First-principles data

Task: estimate the DFT (PBE) result for La2Mn2O3Se2 (I4/mmm) (no spin).
Answer: N(E) within ~0.2 eV of EF 0.925 states/eV per atom and energy relative to the FM-initialized state 1007 meV per Mn atom

Task: estimate the WC result for AgTi (Pm-3m, No. 221) (with the lattice vectors of LuAg).
Answer: N(E) within ~0.2 eV of EF 1.213 states/eV per atom, average Fermi velocity 2.682 10⁵ m/s, spin polarisation near the Fermi level 27.81 %, VRH shear modulus G 9.76 GPa, Young's modulus E in the Hill approximation 26.03 GPa and elastic stiffness constant C11 26.45 GPa

Task: estimate the DFT (PBEsol) result for ordered Hf₀.₈Zr₀.₂N (Immm, No. 71) (+1.5% equibiaxial strain in (001), other strain components zero).
Answer: N(E) within ~0.2 eV of EF 0.293 states/eV per atom, E(ε) − E(0) 10.07 meV per atom and mean in-plane normal stress in the tension-positive convention 9.376 GPa

Q: What does r2SCAN meta-GGA give for PbSn (Pm-3m, No. 221)?
A: The N(E) within ~0.2 eV of EF is 0.602 states/eV per atom, the average Fermi velocity is 12.92 10⁵ m/s and the structural energy difference relative to the I-4m2 form is 38.99 meV per atom.

Task: estimate the DFT (PBEsol) result for Ge4SiC3 (P3m1) (at 1.5 GPa).
Answer: N(E) within ~0.2 eV of EF 0.305 states/eV per atom

Task: estimate the DFT (PBEsol) result for Ti2TaAl5 (Pmm2).
Answer: N(E) within ~0.2 eV of EF 0.474 states/eV per atom

Task: estimate the optB88-vdW result for TiMo (R-3m).
Answer: N(E) within ~0.2 eV of EF 1.231 states/eV per atom, average Fermi velocity 4.103 10⁵ m/s and structural energy difference relative to the Cmmm form 238.8 meV per atom

Q: What does LDA (VWN) give for NbTi₅ (Pmmm, No. 47) (biaxial ε∥ = +1.2%, (010) plane)?
A: The N(E) within ~0.2 eV of EF is 1.830 states/eV per atom.